With r²SCAN, we obtain for Mo2V2Ta in R-3m, no. 166 a N(EF) with SOC of 0.79 per eV per atom.
Calculations on Y2NiSn6 in Cmmm with r²SCAN yield a N(EF) with SOC of 0.33 per eV per atom.
With r²SCAN, we obtain for Al6AuEu in P4/mmm, no. 123 a N(EF) with SOC of 0.27 per eV per atom.
Calculations on TaVMn4 in F-43m with r²SCAN yield a N(EF) with SOC of 0.66 per eV per atom and an E_coh (SOC) of 4.15 eV/atom.